First-principles data

| Compound | Space group | Case | Method | Moment within spheres of topmost atoms (Fe) [μB] | Moment within spheres of topmost atoms (Co) [μB] |
|---|---|---|---|---|---|
| CoFe$_{2}$Se$_{4}$ | #12 | (20$\bar{1}$) surface plane, Se-terminated, with Se and Fe beneath | DFT-r2SCAN | 2.92 | 1.74 |